DFT results

formula	space group	system	method	result
MgHg2CdS4	I-42m	-	r²SCAN+rVV10	computed E_gap 1.12 eV
InGe₂As	Pmn2₁	-	HSE06	computed smallest direct gap 0.40 eV
YTh₂Sn₂S₃	I4/mmm	(112) facet	r²SCAN+rVV10	WF 3.14 eV
Ag2Ni3Mn3FePd(AsO4)2(PO4)4	C2	temperature: 300, mass of: Ag, mass: 23.0	Boltzmann equation in r²SCAN+U, with Ag's mass set to 23	mean fractional linewidth ⟨Γ/ω⟩ at T = 300 K from the phonon BTE (r2SCAN+U, one element assigned a different mass) 3.08 %; coherence fraction κC/κL at 300 K (r2SCAN+U, BTE, one element's mass changed) 27.94 %; 4ph share of the total scattering rate of heat-carrying phonons at 300 K (r2SCAN+U phonon BTE, mass substitution on one element) 8.8 %; κ-weighted median phonon MFP at 300 K with mass substitution on one element (Boltzmann transport, r2SCAN with Hubbard U) 23.9 nm